GGA-PBEsol run on cubic CoSi2 [#225], randomly distributed Pt_Co substitutional defects, defect-to-lattice-site ratio 12.1:100, corresponding to 36% of the cobalt positions finished: typical dNN(Pt–Pt) = 3.85 Å, typical nearest-neighbor distance from Pt to Co = 3.83 Å, typical nearest-neighbor distance from Pt to Si = 2.44 Å, typical dNN(Co–Co) = 3.79 Å, typical nearest-neighbor distance from Co to Si = 2.28 Å, typical dNN(Si–Si) = 2.57 Å